We ran r2SCAN on In5As3Se3 in Pmm2, No. 25 and found that its energy of formation is -0.52 eV per atom. We ran r2SCAN on Sc6WO12 in R-3, No. 148 and found that its energy of formation is -3.56 eV per atom. When it is measured, the formation enthalpy is -6577.2 kJ/mol. We ran r2SCAN on TaTc in Pm-3m, No. 221 and found that its energy of formation is -0.58 eV per atom. When beta-molybdenum monoboride is calculated with r2SCAN, the energy of formation is -0.52 eV per atom. When MoB (phase not stated) is measured, the formation enthalpy is -88 kJ/mol, or -0.456 eV/atom. When ScFe4Si2 in Pnnm, No. 58 is calculated with r2SCAN, the energy of formation is -0.39 eV per atom. We ran r2SCAN on Cu3InO6 in R-3 and found that its energy of formation is -0.69 eV per atom. We ran r2SCAN+rVV10 on CdInGeAs3 in Cm, No. 8 and found that its energy of formation is -0.18 eV per atom. When Zr3Ga3Al in C2/m, No. 12 is calculated with r2SCAN, the energy of formation is -0.68 eV per atom. When thallium bismuth sulfide in R-3m, No. 166 is calculated with r2SCAN+rVV10, the energy of formation is -0.51 eV per atom. When NiCd4Zn3Sn8Sb16 in I-4, No. 82 is calculated with r2SCAN+rVV10, the energy of formation is -0.04 eV per atom. We ran r2SCAN+rVV10 on Pb2TiO4 in Pnma, No. 62 and found that its energy of formation is -2.09 eV per atom. We ran r2SCAN+rVV10 on ordered In0.75Ga0.25Bi in I-42m, No. 121 and found that its energy of formation is -0.02 eV per atom. When rubidium lead tribromide in Pnma, No. 62 is calculated with r2SCAN+rVV10, the energy of formation is -1.46 eV per atom. When AgHf7O16 in P1, No. 1 is calculated with r2SCAN, the energy of formation is -3.24 eV per atom. We ran HSE06 on Ca2YW2O8(AsO4) in I4_1/a, No. 88 and found that its energy of formation is -2.61 eV per atom. We ran r2SCAN on Sr2PdZn in R3m, No. 160 and found that its energy of formation is -0.48 eV per atom. We ran r2SCAN+rVV10 on ZnAlSbTe in R3m and found that its energy of formation is -0.38 eV per atom. We ran r2SCAN+rVV10 on double perovskite Cs2NaScF6 and found that its energy of formation is -3.64 eV per atom. When PbLa2Se4 in I-42d, No. 122 is calculated with r2SCAN+rVV10, the energy of formation is -1.86 eV per atom. We ran r2SCAN on RbMo6Se7 in R-3, No. 148 and found that its energy of formation is -0.74 eV per atom. We ran r2SCAN on La2ZrN3 in P-3m1, No. 164 and found that its energy of formation is -1.63 eV per atom. We ran r2SCAN on Bi in Fm-3m (no spin) and found that its energy of formation is 0.31 eV per atom. When K6Si2O7 in P2_1/c, No. 14 is calculated with r2SCAN, the energy of formation is -2.37 eV per atom. When Zr4ZnO2 in Cmcm, No. 63 is calculated with r2SCAN, the energy of formation is -1.71 eV per atom.